Calculated properties

AgP15 (P-1), interstitial H; HSE06; (1−/1+) defect level above the top of the valence band 1.38 eV; (1−/1+) defect level below the bottom of the conduction band 0.26 eV
SrZr6O2F22 (P6_3mc), point defect V_F, 2a (0, 0, 0.31); DD-RSH-CAM (remark: The perfect crystal gains by a distortion that a defect or a carrier set off in another calculation, so it is probably unstable at 0 K, and these numbers are for the undistorted form); (0/1+) defect level above the top of the valence band 7.92 eV; (0/1+) defect level below the bottom of the conduction band 1.34 eV; (1−/0) defect level above the top of the valence band 8.41 eV; (1−/0) defect level below the bottom of the conduction band 0.84 eV